With PBE0-D3(BJ)//ωB97X-D3(BJ), we obtain for gaseous CoCp(NCMe) (name: (acetonitrile)(cyclopentadienyl)cobalt) (remark: not checked against measurements) a VDE (anion) of 0.85 eV.